DFT results

According to r2SCAN, an interstitial sulfur atom (S_{i}) in cubic Mo3Si in Pm-3n (another low site, S next to 1 Si and 4 Mo, 1.33 Å from the nearest ideal Si site) has a shortest sulfur-silicon distance of 2.01 Å and a shortest sulfur-molybdenum distance of 2.16 Å.